Na2MgSnSe4 in I-4, (100) facet, film 6.9 angstroms in thickness; HSE06 hybrid DFT; VBM depth below vacuum 6.36 eV
IrCoGe2 in Fm-3m, (110) facet, film 6.3 angstroms in thickness; r2SCAN meta-GGA; net spin moment 0.36 μ_B/atom
ordered In0.5Ga0.5S in C2/c, (010) facet, film 11.9 angstroms in thickness; HSE06 hybrid DFT; electron affinity χ 5.19 eV
HfSnS2 in R-3m; TM (remark: doubtful: it includes the strain energy of another functional's geometry); E_form -1.17 eV/atom
CdSnO2 in P21/m, In-for-Sn substitution (In(Sn)) (site 1 of 2), on 1 of 8 sublattice sites; r2SCAN+D3(BJ); total magnetic moment per cell 1 Bohr magnetons; maximum site-projected spin moment 0.070 Bohr magnetons
LaPdZnGa2 in I-4m2, (100) facet, film 4.3 angstroms in thickness; HSE06 hybrid DFT; near-Fermi-level density of states (DOS, window half-width ≈ 0.2 eV) 0.568 states/eV per atom
Mo2CoNiSi2 in R3m, Sn substituting for Si (4-fold site), 1 in 8; PET-OMat-S (machine-learned potential); substitution energy 1.08 eV
Ni4AuZn3 in Pmma; HISS; near-Fermi-level density of states (DOS, window half-width ≈ 0.4 eV) 0.288 states/eV per atom
Pb6S4SeTe in Cm, Br-for-S substitution (Br(S)) (site 4 of 4), on 1 of 12 sublattice sites; r2SCAN+rVV10; substitution energy -0.01 eV
Pb7SnSe8 in P-1, neutral Se vacancy defect (Vac(Se)) (site 2 of 4), 32-site supercell, all Δμ = 0 relative to the elemental phases; OFR2 (remark: doubtful: it includes the strain energy of another functional's geometry); ΔEf 2.42 eV
Ir2Rh, slab model of the (001) surface, thickness ~11 Å, Ag replacing the outermost Rh atoms; HSEsol; calculated electronic band gap 0.00 eV
NdB3O6 in C2/c; GGA-PBEsol; calculated largest energy gap near the Fermi level 0.619 eV; calculated highest occupied to lowest unoccupied eigenvalue gap 0.619 eV
LaCu4In in F-43m; HSE06 hybrid DFT; E_form -0.28 eV/atom
ordered GaP0.5Sb0.5 in Cm, (010) facet, film 6.1 angstroms in thickness; r2SCAN meta-GGA; surface energy γ 0.67 J/m²
Sr2ZnNAs in P21/m; GGA-PBEsol; cell parameter a 6.842 Å; lattice parameter b 3.998 Å; lattice parameter c 8.501 Å; theoretical density 4.948 g/cm³; mean nearest-neighbour distance 2.271 Å; interaxial angle β in the conventional cell 108.0 degrees
CsCl-type PdIn, W-for-In substitution (W(In)), on 1 of 16 sublattice sites; r2SCAN+SOC; near-Fermi-level density of states (DOS, window half-width ≈ 0.4 eV) 0.445 states/eV per atom